First-principles data

## reaction Ir(EtCp)(cod)* → Ir(cyclo[CCH2CH2CHCHCH2CH2CH])(EtCp)* + H* on Ir(211) precovered with 7.7 CO per nm², 1.82 nm² cell, cod: 1,5-cyclooctadiene
harmonic transition-state theory on r²SCAN+rVV10//rev-vdW-DF2 results
remark: the same calculation in rev-vdW-DF2 missed its lab check on clean surfaces' barriers; the barrier may be too high, as the path starts above the reactants' lowest state; any barrier to entering the layer is left out; may be too fast, as any rise to the separated fragments isn't counted
log10(reaction probability per collision from the gas) at 300 °C, site blocking by the layer ignored: -0.4

## the reaction Ru(CO)5* → Ru(CO)4* + CO* on Ru(0001) precovered with 10.1 O per nm², 1.59 nm² cell
harmonic transition-state theory on rev-vdW-DF2 results
remark: this method missed its lab check on clean surfaces' barriers; may be too fast, as any rise to the separated fragments isn't counted
log10(reaction probability per collision from the gas) at 300 °C, site blocking by the layer ignored: 0.0

## MoF<sub>5</sub>* → MoF<sub>4</sub>* + F* on Mo(110) precovered with 3.6 C<sub>2</sub>H<sub>5</sub>/nm², 1.12 nm² of surface per periodic cell
harmonic transition-state theory on rev-vdW-DF2 results
remark: this method missed its lab check on clean surfaces' barriers; may be too fast, as any rise to the separated fragments isn't counted
log10(reaction probability per collision from the gas) at 300 °C, site blocking by the layer ignored: 0.0